First-principles data

Q: What does r2SCAN+rVV10 give for amorphous Te₆₆Ge₂₂Sn₁₂ (remark: a learned potential made the glass)?
A: The harmonic cV at 100 K is 0.179 kJ/(kg K), the harmonic cV at 150 K is 0.198 kJ/(kg K), the harmonic cV at 200 K is 0.206 kJ/(kg K), the harmonic cV at 250 K is 0.210 kJ/(kg K), the harmonic cV at 300 K is 0.212 kJ/(kg K) and the harmonic cV at 400 K is 0.215 kJ/(kg K).